According to r2SCAN meta-GGA, CaAgBi (P63/mmc, No. 194) has a shear modulus of 21 GPa and a Young's modulus of 55 GPa.